Computed values

## O_i near the a-HfO2/a-InGaZn4O7 interface, 0.1 Å from interface 2 in a-HfO2, bonded to 1 O for q = +2 and to 2 Hf + 1 In for q = -2
TASK results
remark: one site in one model; one charge is only metastable; the glass itself may hold the carrier; the defect moves or rebonds away from this site; not converged with the cell's size; its depth differs with its charge; the same calculation in HSE06 missed its lab check
trap energy ET − EV for the -1/-2 transition, with respect to the a-InGaZn4O7 valence band: -0.03 eV

## C_i near the a-Al2O3/a-InGaZn4O7 interface, 1.3 Å into the amorphous Al2O3 from interface 2, bonded to 2 O + 1 Zn at charge +2, bonded to 1 Al + 1 In + 2 O at charge 0
TASK results
remark: one site in one model; a metastable level in HSE06; includes a wider rearrangement of the stack; not converged with the cell's size; the same calculation in HSE06 missed its lab check
trap energy ET − EV for the +1/0 transition, with respect to the a-InGaZn4O7 valence band: 1.90 eV